First-principles data

formula, symmetry, theory, result
NaBiO2, C2/c, DFT (r2SCAN), mass density 7.07 g/cm³; energy above the lowest-energy combination of other phases -19 meV/atom; cohesive energy per atom 3.74 eV/atom
strontium aluminum oxide Sr₃Al₂O₆, I4/mmm, r2SCAN+rVV10, total magnetic moment per atom 0.0 μ_B/atom